Relaxed structures from a DFT study of an O vacancy near the interface of amorphous La2O3 on amorphous HfO2

They can include metastable forms and reference structures, such as a clean host or a free molecule. Learned potentials proposed many of the starting structures, and made any amorphous part.

A periodic cell (Hf80La72O267), relaxed in HSE06:
419
Lattice="11 11 0 -11 11 0 0 0 24.8596" pbc="T T T"
La -9.037 9.231 0.066
La 1.984 9.2 0.114
La 1.213 4.707 0.264
O 4.415 6.173 0.305
Hf -1.308 7.159 0.335
O 4.459 17.174 0.3
Hf -1.396 18.126 0.307
O -2.734 13.182 0.355
O 8.283 13.233 0.364
La 1.107 15.765 0.441
La -3.443 10.6 0.848
O 0.501 18.519 0.804
O 0.601 7.389 0.878
O 0.72 10.848 0.886
O -10.271 10.899 0.856
La 7.633 10.513 0.972
La 4.483 12.92 1.134
La -6.63 12.96 1.077
La -3.441 4.423 1.404
O -2.128 8.595 1.394
O 0.302 3.074 1.474
O -5.081 8.645 1.524
O 0.285 13.94 1.539
La -3.409 15.323 1.472
O -2.191 19.476 1.487
O 5.895 8.574 1.593
O -1.451 16.563 1.617
O -1.542 5.71 1.732
O -8.131 8.552 2.029
O 2.877 8.636 2.085
O -5.003 11.632 2.245
O 3.749 3.768 2.378
O 6.095 11.565 2.369
O 4.372 14.68 2.559
La 4.016 16.942 2.737
La 4.051 5.957 2.864
O 1.542 16.601 2.854
La 0.747 0.755 2.964
O -4.595 5.867 2.979
La 0.836 11.787 2.981
O -7.768 11.781 3.126
O -4.624 16.671 3.063
La -6.433 9.781 3.157
O 3.309 11.859 3.175
La 0.794 18.845 3.191
La -3.22 7.787 3.337
La 0.846 7.969 3.34
La 4.599 9.75 3.296
O 9.421 11.183 3.336
La -3.289 18.614 3.448
O -2.884 3.557 3.492
O -1.422 11.252 3.526
O -2.839 14.447 3.545
La -0.366 4.287 3.64
La -0.4 15.138 3.62
O 1.58 5.856 3.763
La -3.443 12.192 4.023
La 7.619 12.354 4.045
O -1.19 18.718 4.431
O 1.049 20.913 4.376
O 0.971 2.559 4.489
O -1.226 7.887 4.452
O -4.309 9.493 4.459
O 1.113 10.007 4.502
O 1.115 13.589 4.538
La -7.529 13.709 4.518
O 6.563 9.173 4.556
La 3.573 13.736 4.608
La -4.464 4.689 5.017
O 4.267 4.875 5.037
O 3.867 8.059 4.972
O -7.033 8.344 5.017
O 4.147 16.095 4.99
O -5.227 13.23 5.264
La -4.427 15.467 5.296
O 5.916 13.463 5.532
La 9.904 9.988 5.616
La -1.126 10.096 5.693
O -0.93 4.384 5.816
O -3.654 6.693 5.75
O -0.825 15.327 5.84
O -3.636 17.571 5.885
La -8.311 10.387 6.144
La 2.577 10.501 6.232
O -2.602 11.861 6.21
O 8.606 11.882 6.162
La 2.553 6.309 6.278
La 5.636 8.068 6.537
La -5.16 8.41 6.452
O 0.798 18.469 6.537
La -1.392 6.559 6.605
O 0.694 7.639 6.562
La 2.831 17.438 6.587
La -1.31 17.469 6.627
O -8.182 12.891 6.694
O 2.869 12.896 6.777
La 0.492 2.58 6.855
La 0.576 13.675 6.928
O -5.918 10.513 7.114
O -10.379 10.746 7.073
O 0.537 10.894 7.207
La -4.442 12.28 7.446
La 6.77 12.195 7.455
O 1.662 4.469 7.609
O -1.933 8.799 7.633
O -1.718 19.74 7.614
O 1.802 15.531 7.708
O -7.884 8.681 7.787
O 3.165 8.885 7.776
O 4.229 5.855 7.865
O -4.581 14.601 7.881
O 4.521 16.632 8.054
La -7.14 14.487 8.22
La 3.974 14.357 8.385
La 0.68 19.841 8.499
La 0.646 8.841 8.553
O 6.478 14.054 8.778
O -1.392 5.946 8.879
O -1.333 16.813 8.915
O -5.084 8.154 9.093
O 5.928 7.987 9.174
O 0.511 2.305 9.264
La -6.617 9.983 9.349
O 0.423 13.422 9.361
La 4.336 9.881 9.474
O -3.608 11.215 9.53
O 7.531 11.229 9.497
O -6.513 12.396 9.542
La 8.052 8.984 9.553
O 4.354 12.2 9.641
La -3.334 15.828 9.554
La -3.246 4.802 9.695
La -2.952 8.948 9.687
La 0.541 4.876 9.889
La 0.701 15.956 9.895
La 3.97 6.542 10.006
O 1.706 7.095 9.971
O -8.867 10.313 9.979
O 2.062 10.274 10.039
O 1.841 18.063 9.972
La 4.136 17.612 10.061
La -1.327 11.985 10.179
La 9.747 11.992 10.235
O 2.862 4.035 10.34
O -0.729 20.631 10.317
O -0.771 9.593 10.37
O 2.904 14.91 10.414
O -2.301 14.131 10.531
O -1.668 3.503 10.613
La -8.827 12.441 10.656
La 2.085 12.399 10.751
O -5.163 15.164 11.117
La 6.098 12.86 11.168
La -4.801 12.844 11.288
O 5.839 15.155 11.257
O 3.898 8.543 11.56
O -7.041 8.592 11.58
La 1.372 19.838 11.729
O -3.169 5.964 11.778
La 1.315 8.819 11.775
O -3.059 16.823 11.823
O 8.32 12.246 12.094
O 0.104 1.337 12.204
O -2.645 12.115 12.175
O 0.046 12.386 12.209
O -3.381 9.496 12.344
O 7.675 9.557 12.283
O -0.187 18.156 12.335
O 0.939 4.669 12.422
O 4.387 5.891 12.377
O -0.214 7.111 12.383
O -7.165 12.669 12.357
O 3.824 12.675 12.374
O 0.94 15.683 12.389
O 4.407 16.927 12.403
La 3.132 3.921 12.77
La -1.468 14.232 12.846
La 3.162 14.923 12.789
Hf -4.645 16.152 12.835
La -1.363 3.255 12.907
Hf -4.63 5.173 12.918
La -2.324 7.667 13.123
La -2.325 18.682 13.058
O -8.971 10.697 13.221
O 2.009 10.743 13.195
Hf 4.229 7.699 13.343
O -3.841 14.29 13.329
Hf -6.768 7.73 13.363
O 7.232 14.348 13.403
O 6.237 7.2 13.648
O 2.222 7.49 13.593
Hf -3.006 10.925 13.644
Hf 8.008 11.01 13.569
O -5 11.773 13.591
O 6.014 11.788 13.576
O 2.225 18.502 13.569
O -4.771 7.218 13.723
Hf 0.74 6.168 13.828
Hf 0.732 17.178 13.784
Hf -7.146 11.386 13.98
Hf 3.855 11.393 13.984
Hf 0.395 0.558 14.111
O -1.151 9.897 14.126
O 9.842 9.89 14.113
Hf 0.38 11.604 14.112
O -6.589 9.467 14.446
O 4.39 9.453 14.412
O -1.44 1.499 14.519
O -5.786 15.37 14.484
O 5.2 15.372 14.509
O 1.299 2.271 14.619
O -1.416 12.567 14.557
O 1.356 13.276 14.605
O -0.418 4.58 14.735
O -0.425 15.568 14.691
O -3.121 16.836 14.844
O 2.379 5.015 14.879
O -3.112 5.848 14.856
O 2.374 16.043 14.879
O -0.693 7.255 15.046
Hf -4.737 13.448 14.958
Hf 6.282 13.459 14.954
O -0.711 18.245 15.001
O -6.827 12.993 15.071
O 4.194 12.987 15.081
O -3.349 8.986 15.449
O 7.635 8.961 15.443
O -6.551 7.078 15.507
O 4.46 7.059 15.467
Hf 6.556 7.127 15.74
O -3.518 11.771 15.663
O 7.471 11.767 15.657
Hf -4.444 7.142 15.782
O -8.288 10.881 15.914
O 2.713 10.876 15.909
Hf 1.113 14.709 15.936
Hf 1.112 3.698 15.966
Hf -1.299 19.944 16.044
O -2.937 3.302 16.075
Hf 4.115 4.887 16.121
Hf -1.28 8.963 16.068
O -2.963 14.31 16.054
Hf 4.101 15.909 16.133
Hf -1.604 16.47 16.131
Hf -1.605 5.479 16.162
O -0.023 11.018 16.178
O 10.972 11.02 16.176
Hf -7.055 9.122 16.431
Hf 3.941 9.117 16.41
O -5.88 11.041 16.509
O 5.113 11.013 16.497
Hf 9.262 12.447 16.632
Hf -1.727 12.467 16.661
O 2.892 3.429 16.869
O 0.397 5.663 16.896
O -5.567 14.031 16.867
O 5.453 14.016 16.883
O 2.894 14.437 16.857
O 0.396 16.669 16.881
Hf 6.825 10.253 17.035
O -2.307 18.208 17.044
O -2.32 7.218 17.061
Hf -4.17 10.279 17.051
O -0.321 2.885 17.168
O -5.084 5.581 17.221
O 2.225 8.385 17.192
O 5.744 8.45 17.215
O -5.24 8.475 17.23
Hf -7.248 12.529 17.171
Hf 3.768 12.533 17.171
O -0.313 13.912 17.156
O -5.079 16.579 17.2
O 2.222 19.383 17.189
O -2.172 10.457 17.432
O 8.822 10.456 17.425
Hf -9.568 10.347 17.545
O 3.34 6.044 17.632
Hf 1.445 10.361 17.555
O -0.155 8.959 17.745
O 3.337 17.045 17.656
O -0.171 19.952 17.721
Hf -3.9 14.675 17.849
Hf 7.114 14.651 17.867
O -2.26 4.907 18.044
O 1.848 12.386 18.045
O -2.255 15.899 18.023
O -9.165 12.373 18.054
O -3.108 12.831 18.2
O 7.929 12.823 18.213
Hf 1.43 6.605 18.303
O -7.523 10.321 18.267
O 3.479 10.324 18.269
Hf 1.42 17.599 18.304
O 1.417 4.517 19.012
Hf -6.174 6.243 18.988
Hf 4.832 6.267 18.962
O -4.756 10.328 18.996
O 6.235 10.317 18.985
O 1.417 15.524 19.017
O -0.89 12.068 19.117
O -6.394 12.698 19.14
O -0.875 1.039 19.201
Hf 0.558 2.632 19.169
Hf -2.122 6.54 19.195
O -2.534 8.521 19.238
O 8.463 8.508 19.225
O 4.607 12.694 19.151
Hf 0.576 13.643 19.167
Hf -2.124 17.527 19.18
Hf -1.15 10.029 19.327
Hf 9.846 10.002 19.331
O -0.151 6.96 19.646
O -10.073 10.271 19.557
O 0.922 10.327 19.575
O -4.16 17.529 19.626
O -0.157 17.967 19.643
O -4.16 6.519 19.657
O 4.448 4.575 19.834
Hf -6.538 10.803 19.939
Hf 4.463 10.801 19.949
O -3.975 14.44 19.854
O 7.012 14.404 19.869
O 4.428 15.555 19.864
O 2.71 6.652 20.086
O -6.228 7.946 20.08
O 4.782 7.941 20.099
O 2.707 17.649 20.095
Hf -4.329 8.634 20.155
Hf 6.679 8.64 20.157
O -1.076 3.313 20.308
Hf -2.559 12.878 20.342
O -1.057 14.31 20.315
Hf 8.434 12.849 20.359
O 1.714 2.624 20.84
Hf 2.428 4.688 20.82
O 8.45 10.74 20.79
O -2.509 10.775 20.788
Hf 5.244 13.843 20.811
Hf -5.743 13.858 20.778
Hf 2.419 15.683 20.842
O 1.708 13.63 20.855
O -0.653 9.126 21.24
O -7.849 9.665 21.16
O 3.149 9.652 21.151
O -1.936 5.879 21.286
O -1.944 16.877 21.282
O -0.669 20.133 21.256
O -5.274 9.966 21.398
O 5.729 9.967 21.416
O 0.642 5.22 21.512
Hf -9.783 9.953 21.471
Hf 1.229 9.961 21.482
O 0.633 16.227 21.508
O -6.883 12.072 21.648
O -4.294 12.701 21.627
O 4.118 12.065 21.668
O 6.698 12.681 21.66
Hf -7.4 7.658 21.839
O -3.433 7.964 21.804
O 7.549 7.958 21.809
Hf -0.18 7.036 21.93
Hf 3.607 7.659 21.85
Hf -0.198 18.036 21.935
O -7.271 14.516 22.019
O 3.707 14.499 22.069
Hf -0.903 4.051 22.256
Hf -0.88 15.045 22.284
O -4.883 15.25 22.306
O 6.09 15.258 22.29
O -1.908 2.197 22.411
O 1.538 8.135 22.429
O -1.918 13.213 22.407
O 1.527 19.139 22.431
Hf -3.663 5.953 22.476
Hf -2.414 9.581 22.523
Hf -3.648 16.958 22.496
O 2.987 5.853 22.589
Hf 8.541 9.588 22.555
O 2.994 16.857 22.582
O -5.627 6.714 22.683
O 5.373 6.691 22.703
O 1.102 11.446 22.709
O -9.912 11.451 22.681
Hf -8.527 13.026 22.802
Hf 2.465 13.042 22.873
Hf -6.013 10.728 23.108
Hf 5.005 10.735 23.137
O 0.638 3.141 23.353
O -2.622 4.405 23.39
O -1.271 8.11 23.365
O 0.637 14.127 23.388
O -2.607 15.409 23.416
O -1.335 19.084 23.354
Hf -3.741 13.59 23.472
Hf 7.257 13.574 23.494
Hf 4.51 4.787 23.613
O -6.895 8.839 23.646
Hf 4.481 15.771 23.629
O -0.401 5.762 23.665
O 4.111 8.841 23.655
O -0.397 16.768 23.659
O -4.308 9.466 23.807
O 6.7 9.444 23.854
O 9.076 10.737 24.002
O -1.933 10.763 23.95
O -7.638 11.592 24.118
O 3.383 11.611 24.142
O -4.955 12.008 24.183
O 6.079 11.979 24.244
O 3.071 3.401 24.362
O -3.577 6.641 24.424
O 3.064 14.447 24.474
O -3.589 17.632 24.45
La -0.544 1.471 24.569
Hf -5.302 7.771 24.617
La -0.52 12.436 24.585
Hf 5.679 7.759 24.663
O 5.865 14.631 24.733
O -5.145 14.644 24.773

A periodic cell (Hf80La72O267, charge -1, net moment 1 μB), relaxed in HSE06:
419
Lattice="11 11 0 -11 11 0 0 0 24.8596" pbc="T T T"
La -9.06 9.278 0.058
La 1.935 9.252 0.062
O 4.432 6.193 0.311
Hf -1.383 7.149 0.317
O 4.45 17.179 0.324
Hf -1.356 18.172 0.301
La 1.145 4.8 0.437
O -2.738 13.226 0.353
O 8.248 13.23 0.361
La 1.123 15.8 0.41
O 0.508 7.508 0.842
O 0.648 10.871 0.842
O 0.526 18.534 0.84
La -3.412 10.582 0.893
La 7.583 10.587 0.903
O -10.293 10.929 0.864
La -6.539 12.962 1.123
La 4.478 12.955 1.08
O -2.199 8.554 1.425
La -3.422 15.386 1.411
O -2.195 19.567 1.398
O 0.289 2.998 1.526
La -3.507 4.389 1.454
O -5.103 8.655 1.548
O 0.273 13.974 1.507
O -1.52 5.609 1.633
O 5.896 8.619 1.556
O -1.472 16.626 1.617
O 2.829 8.65 2.025
O -8.157 8.7 2.026
O -4.934 11.604 2.325
O 6.084 11.599 2.356
O -6.694 14.714 2.542
O 4.62 14.645 2.611
La 4.045 6.006 2.799
O 1.595 16.57 2.829
La 4.063 16.845 2.803
O 1.559 5.618 2.891
La 0.831 11.763 2.94
O 3.244 11.901 2.853
O -4.555 5.879 3.039
La -10.178 11.751 2.982
O -4.57 16.815 3.002
La -6.419 9.767 3.201
La 4.537 9.836 3.209
O -7.697 11.847 3.17
La 0.898 7.872 3.261
La -3.208 18.729 3.346
La 0.926 18.846 3.272
La -3.219 7.777 3.41
O -2.879 3.501 3.519
O -1.493 11.236 3.477
O 9.513 11.238 3.451
O -2.876 14.5 3.501
La -0.413 4.179 3.579
La -0.343 15.141 3.581
La -3.414 12.267 4.072
La 7.602 12.263 4.1
O -1.145 7.783 4.423
O -9.869 9.922 4.419
O 1.151 9.961 4.436
O -1.14 18.752 4.368
O 1.057 2.579 4.495
O 6.688 9.331 4.512
O -4.332 9.425 4.548
O 1.163 13.548 4.479
La 3.675 13.519 4.597
La -7.486 13.751 4.575
O 3.912 8.109 4.86
O -7.054 8.167 4.941
O 4.166 5.046 5.016
La -4.46 15.616 5.03
O 4.158 15.958 5.022
La -4.446 4.626 5.064
O -5.157 13.411 5.501
La 9.95 9.991 5.639
La -1.094 10.052 5.649
O 5.968 13.442 5.586
O -0.836 4.35 5.814
O -3.595 6.633 5.822
O -0.781 15.282 5.788
O -3.604 17.592 5.811
La -8.304 10.338 6.206
La 2.61 10.258 6.247
O -2.509 11.838 6.208
O 8.613 11.851 6.239
La 5.778 8.25 6.348
O 0.829 18.409 6.445
O 0.867 7.565 6.538
La -5.236 8.264 6.49
La 2.841 6.352 6.608
La -1.292 6.499 6.596
La 2.812 17.294 6.568
La -1.288 17.428 6.569
O -8.158 12.789 6.689
O 2.895 12.802 6.752
La 0.535 2.576 6.862
La 0.629 13.55 6.855
O -5.902 10.403 7.134
O -10.343 10.666 7.126
O 0.544 10.803 7.139
La -4.37 12.137 7.48
La 6.745 12.098 7.5
O 1.772 4.419 7.647
O -1.753 8.744 7.646
O -1.651 19.672 7.566
O 3.522 8.566 7.702
O 1.794 15.422 7.706
O -7.829 8.515 7.791
O 4.479 5.473 8.058
O 4.516 16.529 8.051
La -7.142 14.265 8.339
La 3.961 14.266 8.366
La 0.608 8.794 8.543
La 0.686 19.699 8.507
O 6.504 13.994 8.812
O -1.322 5.891 8.871
O -4.414 13.999 8.859
O -1.32 16.871 8.86
O -5.022 8.041 9.094
O 0.558 2.256 9.264
O 0.552 13.223 9.269
La -6.613 9.831 9.387
O 6.072 7.719 9.503
La 8.069 8.941 9.469
La 4.467 9.69 9.509
O -3.549 11.073 9.486
O 7.575 11.25 9.564
O 4.428 12.052 9.619
O -6.633 12.19 9.619
La -3.222 4.779 9.693
La -2.902 8.899 9.685
La -3.236 15.863 9.724
La 0.602 4.822 9.915
O 1.802 6.989 9.925
O 2.185 10.112 9.905
La 0.598 15.761 9.894
O -8.868 10.18 9.97
O 1.795 17.953 9.993
La 4.146 6.354 10.142
La 4.066 17.487 10.059
La -1.303 12.03 10.167
La 9.749 11.952 10.24
O -0.701 9.633 10.336
O -0.716 20.588 10.307
O 2.89 3.871 10.433
O 2.895 14.794 10.418
O -1.65 3.473 10.614
O -1.647 14.454 10.567
La 2.16 12.246 10.69
La -8.863 12.299 10.738
La 6.132 12.827 11.136
La -4.918 12.909 11.133
O 5.862 15.151 11.236
O -5.159 15.256 11.229
O -7.051 8.506 11.566
O 3.918 8.469 11.602
La 1.391 8.732 11.724
La 1.357 19.775 11.73
O -3.135 5.936 11.794
O -2.715 12.248 12.043
O -2.961 16.7 11.988
O 8.335 12.248 12.121
O 0.092 1.327 12.24
O 0.063 12.321 12.171
O -3.302 9.539 12.287
O 7.666 9.568 12.331
O 0.946 4.675 12.447
O -0.201 7.12 12.381
O -7.149 12.642 12.366
O 3.833 12.617 12.352
O 0.947 15.674 12.419
O 4.379 16.865 12.418
O -0.198 18.143 12.377
O 4.351 5.841 12.525
La 3.133 14.849 12.796
La -1.365 3.251 12.912
La 3.105 3.845 12.862
Hf -4.63 5.152 12.902
La -1.44 14.306 12.864
Hf -4.628 16.138 12.969
La -2.326 7.683 13.128
La -2.331 18.695 13.061
O -8.959 10.712 13.182
O 2.028 10.7 13.166
Hf -6.777 7.677 13.36
Hf 4.224 7.673 13.405
O -3.836 14.272 13.385
O 7.234 14.34 13.407
Hf -2.991 11.026 13.54
O 2.209 7.509 13.637
Hf 8.017 11.018 13.594
O -4.992 11.739 13.589
O 6.015 11.785 13.599
O 2.216 18.494 13.603
O -4.771 7.204 13.702
O 6.248 7.2 13.695
Hf 0.734 6.174 13.846
Hf 0.734 17.163 13.809
Hf -7.118 11.356 13.98
Hf 3.869 11.372 13.983
Hf 0.416 0.56 14.135
O -1.17 9.894 14.114
O 9.859 9.893 14.133
Hf 0.378 11.564 14.054
O -6.602 9.425 14.432
O 4.405 9.441 14.444
O -1.451 12.511 14.482
O 5.211 15.364 14.515
O -1.413 1.509 14.55
O 1.32 2.29 14.624
O 1.308 13.26 14.593
O -5.783 15.338 14.558
O -0.425 15.571 14.723
O -0.412 4.578 14.751
O 2.374 5.034 14.922
O -3.113 5.844 14.866
Hf 6.27 13.457 14.95
O 2.372 16.013 14.887
O -3.15 16.807 14.903
O -0.705 7.255 15.043
Hf -4.743 13.416 14.969
O -0.729 18.242 15.027
O -6.836 12.974 15.068
O 4.166 12.994 15.059
O -6.553 7.048 15.501
O 4.47 7.056 15.518
O -3.361 8.945 15.472
O 7.637 8.976 15.461
O -3.52 11.745 15.646
O 7.48 11.783 15.668
Hf -4.451 7.121 15.777
Hf 6.573 7.14 15.789
O -8.305 10.857 15.894
O 2.709 10.869 15.902
Hf 1.104 14.684 15.943
Hf 1.115 3.706 15.99
O -2.935 3.317 16.082
Hf -1.294 8.967 16.053
O -2.95 14.273 16.061
Hf 4.098 15.888 16.134
Hf -1.299 19.956 16.053
O -0.025 0.028 16.196
Hf 4.114 4.897 16.163
Hf -1.614 5.461 16.175
O -0.037 11.02 16.157
Hf -1.599 16.484 16.154
Hf -7.064 9.104 16.42
Hf 3.945 9.121 16.436
O -5.888 11.014 16.477
O 5.113 11.032 16.489
Hf -1.74 12.453 16.604
Hf 9.268 12.461 16.654
O 2.905 3.426 16.884
O 0.391 5.67 16.912
O -5.552 13.983 16.896
O 5.436 14.014 16.872
O 2.88 14.423 16.868
O 0.399 16.663 16.89
Hf -4.174 10.254 17.034
Hf 6.826 10.28 17.042
O -2.312 7.2 17.074
O -2.332 18.217 17.061
O -0.325 2.908 17.182
O -5.086 5.57 17.226
O 2.223 8.386 17.203
O -5.261 8.453 17.235
O 5.754 8.471 17.245
Hf -7.243 12.518 17.175
Hf 3.754 12.529 17.168
O -0.322 13.882 17.16
O -5.087 16.567 17.247
O 2.221 19.378 17.205
O -2.178 10.47 17.432
O 8.823 10.461 17.43
Hf 1.429 10.36 17.535
Hf -9.567 10.351 17.55
O 3.335 6.05 17.667
O -0.17 8.964 17.727
O 3.334 17.037 17.651
O -0.17 19.955 17.731
Hf -3.886 14.648 17.855
Hf 7.097 14.658 17.862
O -9.167 12.383 18.044
O 1.83 12.376 18.048
O -2.262 15.906 18.034
O -2.268 4.897 18.061
O -3.052 12.829 18.209
O 7.901 12.823 18.213
Hf 1.421 6.615 18.318
O -7.523 10.339 18.254
O 3.477 10.338 18.261
Hf 1.42 17.601 18.307
O 1.415 4.522 19.025
Hf -6.178 6.258 18.981
Hf 4.825 6.252 18.998
O -4.775 10.334 18.979
O 6.235 10.34 18.988
O 1.41 15.528 19.02
O 4.599 12.71 19.138
O -0.89 1.063 19.167
Hf 0.565 2.641 19.185
Hf -2.131 6.542 19.193
O -2.546 8.524 19.227
O 8.457 8.52 19.233
O -0.865 12.048 19.233
O -6.41 12.7 19.152
Hf 0.559 13.643 19.174
Hf -2.134 17.537 19.192
Hf -1.154 10.015 19.331
Hf 9.839 10.023 19.325
O -10.084 10.312 19.56
O 0.932 10.277 19.552
O -0.166 17.972 19.641
O -4.169 6.533 19.654
O -0.161 6.984 19.65
O -4.166 17.527 19.665
O 4.419 4.566 19.872
Hf -6.549 10.81 19.945
Hf 4.458 10.82 19.941
O -3.998 14.408 19.855
O 7.008 14.424 19.862
O 4.42 15.57 19.858
O 2.701 6.658 20.103
O -6.233 7.955 20.084
O 4.769 7.953 20.094
O 2.701 17.66 20.089
Hf 6.666 8.65 20.154
Hf -4.334 8.653 20.151
O -1.067 3.323 20.319
O -1.075 14.335 20.307
Hf -2.562 12.865 20.354
Hf 8.432 12.876 20.353
Hf 2.415 4.693 20.848
O -2.561 10.752 20.779
O 8.459 10.77 20.784
O 1.708 13.64 20.849
Hf -5.764 13.852 20.805
Hf 5.238 13.863 20.802
Hf 2.414 15.698 20.836
O 1.706 2.633 20.864
O -7.867 9.67 21.141
O 3.151 9.678 21.162
O -0.67 20.149 21.24
O -1.944 5.898 21.288
O -0.668 9.152 21.252
O -1.948 16.894 21.285
O -5.291 9.975 21.404
O 5.725 9.985 21.401
O 0.627 5.241 21.509
Hf -9.789 9.979 21.473
Hf 1.221 9.976 21.467
O 0.628 16.244 21.504
O 4.117 12.09 21.645
O 6.697 12.704 21.648
O -6.892 12.078 21.661
O -4.309 12.692 21.651
Hf -7.406 7.68 21.841
O -3.458 7.975 21.802
O 7.547 7.978 21.806
Hf -0.198 7.053 21.94
Hf 3.596 7.672 21.851
Hf -0.198 18.057 21.924
O -7.293 14.513 22.073
O 3.703 14.52 22.068
Hf -0.888 4.066 22.28
Hf -0.893 15.069 22.266
O -4.905 15.264 22.289
O 6.086 15.286 22.263
O -1.913 2.22 22.411
O 1.525 8.158 22.427
O -1.919 13.223 22.4
O 1.522 19.159 22.421
Hf -3.671 5.97 22.474
Hf -2.45 9.597 22.531
Hf 8.547 9.609 22.538
Hf -3.67 16.969 22.48
O 2.981 5.87 22.592
O 2.978 16.879 22.58
O -5.645 6.727 22.698
O 5.361 6.714 22.693
O -9.906 11.455 22.711
O 1.082 11.471 22.681
Hf -8.55 13.059 22.873
Hf 2.446 13.062 22.855
Hf 4.981 10.748 23.111
Hf -6.012 10.753 23.122
O -1.311 19.125 23.346
O 0.638 3.152 23.381
O -2.624 4.426 23.386
O -1.32 8.112 23.357
O 0.636 14.157 23.366
O -2.619 15.422 23.398
Hf -3.75 13.598 23.472
Hf 7.258 13.602 23.474
Hf 4.481 4.795 23.634
O -6.905 8.863 23.646
O 4.101 8.858 23.647
Hf 4.48 15.808 23.616
O -0.4 5.788 23.667
O -0.403 16.799 23.655
O -4.315 9.473 23.823
O 6.689 9.474 23.825
O -1.954 10.783 23.952
O 9.066 10.777 23.969
O -7.63 11.625 24.138
O 3.355 11.624 24.1
O -4.944 12.009 24.221
O 6.055 12.001 24.211
O -3.601 6.654 24.427
O -3.592 17.651 24.428
O 3.06 3.464 24.466
O 3.059 14.485 24.475
La -0.552 1.497 24.593
Hf -5.323 7.787 24.638
Hf 5.684 7.788 24.64
La -0.547 12.48 24.563
O -5.136 14.656 24.735
O 5.869 14.669 24.695
